* monoclinic InCrTe4 (P2/m), -4.5% [010] uniaxial strain: M06-SX computed band gap 0.00 eV
* monoclinic Ta5Zr3Si8 (Pm): AM05 DOS near E_F (about ±0.4 eV) 0.480 states/eV per atom
* MgHgZn2O4 (I-42m): hybrid DFT (HSE06) electron effective mass m* 0.24 m_0
* monoclinic Ta2FeGaO8 (Cm): DFT (r2SCAN) reciprocal of the direction-averaged inverse hole effective mass 2.953 m_0, max. atomic spin moment m_s 4.145 μ_B